Within PBEsol, CdAgLi2 (space group #216) is found to have a cell volume per atom of 17 Å³/atom. Nb3V2CN4 (space group Amm2) was studied in r2SCAN, where its maximum first-shell bond length around niobium equals 2.217 Å.